α-cristobalite SiO2(101) surface with 4.9 single silanols/nm², etch step (*O)Si(OH)3 + H3PO4(g) → *OH + Si(OH)3(OPO(OH)2)(g) (H3PO4 breaking the last Si-O back bond; once the site has reacted with 2 H2O), simulation cell of 1.63 nm² / r2SCAN+rVV10 / pre-reaction highest occupied energy level of the slab with respect to vacuum: -8.26 eV / lowest unoccupied level of the slab relative to the vacuum level before reaction: -1.62 eV / vacuum-referenced energy of the slab's highest occupied state after reaction and desorption of any volatile product: -7.75 eV / E_LUMO of the reacted slab (E_vac = 0, any gas product removed): -1.31 eV
InGaZnO4 (amorphous), O atom (bonded to 2 In and 1 Ga; 3.33 Å from the defect) at interstitial H (charge -1; as a hydroxyl; nearest metals Ga at 2.5 Å, Zn at 2.7 Å, In at 3.0 Å, In at 3.2 Å and Zn at 3.6 Å) / HSE06 on r2SCAN geometries (remark: such values missed their lab check; a learned potential made the glass; metals trap two of the electrons, and in HSE06 such forms are almost never as stable as charge +1; includes a lasting rearrangement of the glass) / ¹⁷O quadrupolar coupling constant C_Q: 5.63 MHz
hydroxylated monoclinic ZrO2(-111), with 4.5 bridging OH per nm², reaction O-[C3H9Si]* + Hf(NMe2)4 → O-Hf(NMe2)3* + [C3H9Si]NMe2 (Hf(NMe2)4 = tetrakis(dimethylamido)hafnium) at a full inhibitor layer of (dimethylamino)trimethylsilane (bound by SiMe3(NMe2) + H* → SiC3H9* + C2H7N; 3.0 per nm²), 1.33 nm² cell / optB88-vdW//r2SCAN+rVV10 (remark: not checked against measurements; from a constrained structure, not a true saddle) / ΔE‡ relative to the separated reactants: 3.43 eV / activation barrier from the adsorbed state: 4.35 eV
bare Ru(0001), ordered monolayer of the thiol C12H26S (R-SH → RS* + ½ H2, R = dodecyl), 3.97 molecules per nm², 1 per cell / optB88-vdW on rev-vdW-DF2 geometries (remark: not checked against measurements; noisy by about 0.05 eV) / substrate work function before coating: 5.32 eV
hydroxylated m-HfO2(-111) with 2.3 terminal and 2.3 bridging OH groups per nm², band of the twist of CH2 bonded to C and S (mixed with the rock of CH3 bonded to C; wag of CH2 bonded to C and S; one mode per cell) at the reacting site after the step OH* + EtSH → SEt* + H2O, in-plane cell area of 1.3 nm² / rev-vdW-DF2 (remark: such values missed their lab check in r2SCAN+rVV10; the product may have lower forms) / harmonic frequency ω: 1218 cm⁻¹
c-Si, defect pair of Sn at a substitutional site and a H interstitial (Sn(Si)–H(i)), 0 charge state, S = 1/2, near-C3v symmetry / DD-PBE0 on HSE06 geometries (remark: this charge is never the stable one; sensitive to the k-mesh) / summed spin population Σρ(H): 0.06 electrons / summed spin population Σρ(Si): 0.69 electrons / summed spin population Σρ(Sn): 0.24 electrons
(110) surface of molybdenum with a 2×1 superstructure of oxygen in threefold hollows at half-monolayer coverage, surface Mo atom (bonded to 2 O and 10 Mo, and to F of the adsorbate; 1.1 Å below the adsorbate-free surface's top heavy atom) beside the adsorbed product of the step WF6 → WF5* + F*, surface concentration Γ = 0.89 nm⁻² / r2SCAN on r2SCAN+rVV10 geometries (remark: the product may have lower forms) / Mo Bader charge (ground state): 0.78 e / QTAIM charge of Mo in the presence of the core hole, including the hole's charge: 0.32 e
beta-SiC, Si-site Ru (RuSi) / HSE06 / r_min(Ru–C), charge state q = +2: 1.92 Å / off-center distance of the Ru dopant, charge state +2: 0.01 Å / r_min(Ru–C), charge state q = +1: 1.95 Å / off-center distance of the Ru dopant, charge state +1: 0.00 Å / r_min(Ru–C), charge state q = 0: 1.97 Å / off-center distance of the Ru dopant, charge state 0: 0.01 Å